First-principles data

tetragonal Zn2SnGeP4 (101) surface (I-4), Zn termination above P, from the bulk band edges
functional: HSE06
ionization energy: 5.43 eV

monoclinic CoC2O4·2H2O (001) surface, 2 O termination above CH2, pattern: 1 of 2 that end so, from the bulk band edges
functional: HSE06
ionization energy: 8.28 eV

hexagonal W3MoSe4S4 (0001) surface (P-6m2), Se termination above W, from the bulk band edges
functional: HSE06
ionization energy: 5.35 eV

tetragonal Li4NpO5 (101) surface (I4/m), Li termination above O, from the bulk band edges
functional: HSE06
ionization energy: 6.18 eV